We ran TASK on oxygen-vacancy–hydrogen complex near the interface of an amorphous Al<sub>2</sub>O<sub>3</sub> film on amorphous InGaZn<sub>4</sub>O<sub>7</sub> (2.2 angstroms inside the InGaZn<sub>4</sub>O<sub>7</sub> (amorphous) from interface 1) (remark: one site in one model; the glass itself may hold the carrier; the passivant doesn't stay bonded at the defect; includes a wider rearrangement of the stack; its depth differs with its charge; the same calculation in HSE06 missed its lab check) and found that its (+3/+1) charge transition level above the VBM of amorphous InGaZn<sub>4</sub>O<sub>7</sub> is 0.77 eV.

We ran harmonic transition-state theory on r2SCAN+rVV10//rev-vdW-DF2 on SiFI<sub>2</sub>* → SiFI* + I* on the Si/Ti-terminated C54-TiSi<sub>2</sub>(131) surface (lattice parameters a < b < c) (remark: the same calculation in rev-vdW-DF2 missed its lab check on barriers; the barrier may be far too high, as the path may not begin at the reactant's lowest pose) and found that its log10 k<sub>fwd</sub> (s⁻¹) at 200 °C is 9.0, its log10 k<sub>fwd</sub> (s⁻¹) at 300 °C is 9.5, its log10 k<sub>fwd</sub> (s⁻¹) at 400 °C is 9.9 and its log10 of the site-normalized backward rate constant in s⁻¹ at unit coverages, 300 °C is 1.8.

When Mg at the (10-12)[1-210] symmetric tilt grain boundary of hcp Ru (A = 0.69 nm² per solute) is calculated with RPBE (remark: only its sign in r2SCAN was checked against measurements), the change in ideal work of separation per segregant atom, Rice-Wang thermodynamic model, segregant at its most favourable site on either fracture surface (negative if embrittling) is -1.49 eV.

We ran DFT (PBEsol) on Y–Sc co-doped polar o-phase Hf<sub>0.5</sub>Zr<sub>0.5</sub>O<sub>2</sub> (Pca2_1) with Y on 6.25% and Sc on 6.25% of cation sites, compensated by vacancies on 3.12% of O sites (0 GPa, Hf<sub>14</sub>Zr<sub>14</sub>Y<sub>2</sub>Sc<sub>2</sub>O<sub>62</sub> quasirandom supercell, single configuration, single domain, 1-axis on the long axis, 3-axis on the polarization vector as defined from cubic fluorite) (remark: not checked against measurements; the polar phase is strongly distorted; functionals disagree widely) and found that its piezoelectric modulus e<sub>33</sub> is 1.09 C/m2.